First-principles data

Crystal  Symmetry  System  Method  Result
rhombohedral CsNb2W6O24(NO2)  No. 146  -  r²SCAN+U  computed band gap 1.8 eV
monoclinic RbCuMg3Te4  No. 6  -  HSEsol  net moment 0.0 μB per atom
monoclinic Li2Ba4SrGa2P4H2S2  No. 7  -  r²SCAN  bulk modulus 45 GPa
RbKPt  Pnma  (100) surface  r²SCAN+rVV10  ionization potential 2.4 eV